## MnIr2 (Cmmm)
LDA (VWN) results
DOS within ~0.2 eV of EF: 1.059 states/eV per atom
degree of spin polarisation around EF: 25.54 %
largest local magnetic moment (spin contribution): 2.450 μB